r²SCAN predicts that Hf on Y's site next to interstitial O in cubic Y2O3 in Ia-3 (charge -1, C1 symmetry, atom: the defect's O, with 1 Hf, 3 Y and 6 O as neighbours) has an on-site IFC along the stiffest principal axis (rest of the lattice fixed) of 18.7 eV/Å², a second-largest eigenvalue of the single-atom Hessian (all other atoms frozen) of 14.9 eV/Å² and a self-force constant along the softest principal axis with the rest of the lattice frozen of 10.4 eV/Å².

r²SCAN gives C on O's site next to Si on Hf's site in HfO2 in Pca21 (charge +1, at a 4-fold site of O, C1 symmetry, atom: the defect's C, with 1 O, 1 Si and 2 Hf as neighbours) an on-site IFC along the stiffest principal axis (rest of the lattice fixed) of 32.0 eV/Å², a second-largest eigenvalue of the single-atom Hessian (all other atoms frozen) of 18.4 eV/Å² and a self-force constant along the softest principal axis with the rest of the lattice frozen of 6.41 eV/Å².

r²SCAN gives interstitial H neighboring substitutional Ti on the Hf site (H(i)–Ti(Hf)) in HfO4Zr in Pc (polar orthorhombic phase, Hf and Zr in alternate (001) planes, charge -3, C1 symmetry, atom: the defect's H, with 1 Zr, 1 Hf and 5 O as neighbours) an on-site IFC along the stiffest principal axis (rest of the lattice fixed) of 8.71 eV/Å², a second-largest eigenvalue of the single-atom Hessian (all other atoms frozen) of 6.82 eV/Å², a self-force constant along the softest principal axis with the rest of the lattice frozen of 3.91 eV/Å² and a harmonic zero-point energy difference (H minus D) of 70 meV.

r²SCAN gives antisite P on the In sublattice neighboring antisite P on the In sublattice (P(In)–P(In)) in cubic InP in F-43m (charge +2, Cs symmetry, atom: the defect's P with the longer distance to its nearest P, with 4 P as neighbours) (remark: the defect has a further local mode, which wasn't calculated; further local modes may be missing; may depend on the cell's size and k-points) an on-site IFC along the stiffest principal axis (rest of the lattice fixed) of 10.8 eV/Å², a second-largest eigenvalue of the single-atom Hessian (all other atoms frozen) of 9.57 eV/Å² and a self-force constant along the softest principal axis with the rest of the lattice frozen of 7.09 eV/Å².

r²SCAN predicts that a native N interstitial neighboring a native N interstitial (N(i)–N(i)) in 2H-AlN (charge +2, Cs symmetry, atom: the other of the defect's two N, with 2 N and 1 Al as neighbours) has an on-site IFC along the stiffest principal axis (rest of the lattice fixed) of 64.2 eV/Å², a second-largest eigenvalue of the single-atom Hessian (all other atoms frozen) of 49.8 eV/Å² and a self-force constant along the softest principal axis with the rest of the lattice frozen of 11.0 eV/Å².

r²SCAN predicts that substitutional Si on the Ga site neighboring substitutional N on the O site (Si(Ga)–N(O)) in monoclinic Ga2O3 (charge 0, at a 4-fold site of O and a 4-fold site of Ga, Cs symmetry, atom: the defect's Si, with 3 O and 1 N as neighbours) has an on-site IFC along the stiffest principal axis (rest of the lattice fixed) of 39.9 eV/Å², a second-largest eigenvalue of the single-atom Hessian (all other atoms frozen) of 39.3 eV/Å² and a self-force constant along the softest principal axis with the rest of the lattice frozen of 33.9 eV/Å².